- ScHfAl<sub>4</sub> in F-43m: GGA-PBEsol density of states within about 0.2 eV of the Fermi level 0.347 states/eV per atom, shear modulus (Hill average) 90.50 GPa, Young's modulus (Hill average) 212.8 GPa, elastic constant C11 241.2 GPa, elastic constant C12 43.20 GPa, elastic constant C44 85.24 GPa